Calculated properties

According to DD-PBE0, ordered In0.25Al0.75As0.5P0.5 (P3m1) (uniaxial strain ε = -0.5% along [11-20]) has a calculated direct gap E_g,dir of 2.240 eV. At the DFT-LDA level, SnGe3O8 (C2/m) (+1% uniaxial strain along [100]) shows a calculated direct gap E_g,dir of 1.205 eV. According to hybrid DFT (HSE06), ordered Sr0.5Ca1.5ZnNAs (Pm) has a calculated direct gap E_g,dir of 1.619 eV and a median optical transition energy of 4.913 eV. At the GW (G0W0 from HSE06) level, CSe2 (P42/mnm) shows a calculated direct gap E_g,dir of 4.393 eV. At the hybrid DFT (HSE06) level, Sc4C3 (I-43d) (+1.5% biaxial strain in the (001) plane) shows a calculated direct gap E_g,dir of 1.063 eV, a strain energy per atom of 4.244 meV/atom and a direction-averaged in-plane stress σ_ip (positive for tension) of 3.246 GPa. According to RS-DDH, Rb3TcO4 (I-42m) has a calculated direct gap E_g,dir of 3.740 eV. According to PBE0, Cd5ZnSSe5 (P3m1) has a calculated direct gap E_g,dir of 2.217 eV and a median optical transition energy of 6.760 eV. At the WC level, CsH (Pm-3m) (+1% biaxial strain in the (111) plane) shows a calculated direct gap E_g,dir of 2.537 eV. In the lab, CsH (Fm-3m) shows a band gap of 4.4 eV (at zero pressure). At the hybrid DFT (HSE06) level, NaGaS2 (I-42d) shows a calculated direct gap E_g,dir of 3.844 eV and a hole effective mass (harmonic mean over directions) of 0.674 m_e. At the DFT-LDA level, Sb2Te3 (P-3m1) (+3% [1-100] uniaxial strain, lateral dimensions fixed) shows a calculated direct gap E_g,dir of 0.216 eV. According to B1WC, AgHg2ScSe2S2 (P1) has a calculated direct gap E_g,dir of 1.715 eV. According to DD-r2SCANH, CaAgTeF (P4/nmm) (uniaxial strain ε = -1% along [001]) has a calculated direct gap E_g,dir of 2.587 eV. According to DFT (PBEsol), Ag3VS3Te (R3m) has a calculated direct gap E_g,dir of 0.921 eV. According to DFT-LDA, K2PbSnGeS4 (Cm) (at the lattice parameters of K2PbSnGeSe4) has a calculated direct gap E_g,dir of 1.147 eV. According to HSE06+D3(BJ), C10H8I2N2Pt (C2/c) (at 6 GPa) has a calculated direct gap E_g,dir of 2.158 eV. At the RS-DDH level, C16H10ZnN4O2 (P-1) (+2.4% [100] uniaxial strain, lateral dimensions fixed) shows a calculated direct gap E_g,dir of 4.689 eV. At the hybrid DFT (HSE06) level, ordered Mg0.5Cd0.5TlF3 (P4/mmm) (at 12 GPa) shows a calculated direct gap E_g,dir of 5.065 eV and a hole effective mass (harmonic mean over directions) of 1.458 m_e. According to GW (G0W0 from r2SCAN), ordered Ba0.25Sr0.75O2 (Fmmm) (-3% [001] uniaxial strain, lateral dimensions fixed) has a calculated direct gap E_g,dir of 5.067 eV. At the DFT-LDA level, SiSe2 (Ibam) (+1.5% uniaxial strain along [100]) shows a calculated direct gap E_g,dir of 2.293 eV. At the DD-PBE0 level, Rb2CaBr4 (I4/mmm) shows a calculated direct gap E_g,dir of 7.000 eV. At the DD-r2SCANH level, ordered In0.5Al1.5S0.5Te2.5 (Cm) shows a calculated direct gap E_g,dir of 1.771 eV. According to r2SCAN+D3(BJ), AuCuBi2O2S2 (P-4m2) (at the lattice parameters of AgCuBi2O2S2) has a calculated direct gap E_g,dir of 0.784 eV. According to HSE06+D3(BJ), phenanthrene (C14H10) (at 1 GPa) has a calculated direct gap E_g,dir of 3.525 eV. According to hybrid DFT (HSE06), delafossite AgAlO2 (R-3m) (uniaxial strain ε = -0.75% along [11-20]) has a calculated direct gap E_g,dir of 4.160 eV, a median optical transition energy of 6.883 eV, a strain energy per atom of 0.681 meV/atom and a σ (uniaxial, tension positive) of -2.148 GPa.